{"formula": "In3Al2N5", "sg": "R3m", "xc": "r²SCAN", "remark": "without LO-TO splitting", "maximum zone-center phonon frequency (no LO-TO splitting) [cm-1]": 788}
{"formula": "monoclinic ThLaN2I", "sg": "P21/m", "xc": "HISS+SOC", "remark": "without LO-TO splitting", "maximum zone-center phonon frequency (no LO-TO splitting) [cm-1]": 631}
{"formula": "trigonal Mn3LiS4F2", "sg": "P-3m1", "case": "-2% uniaxial deformation along [11-20]", "xc": "rVV10", "remark": "without LO-TO splitting", "maximum zone-center phonon frequency (no LO-TO splitting) [cm-1]": 350}
{"formula": "tetragonal Cu2BaP2", "sg": "P4/nmm", "xc": "PET-OMat-S (machine-learned potential)", "remark": "without LO-TO splitting", "maximum zone-center phonon frequency (no LO-TO splitting) [cm-1]": 269}